When rhombohedral InSe2Y in #166 is calculated with HSE06 hybrid DFT, the theoretical minimum vertical gap between the valence and conduction bands is 2.06 eV.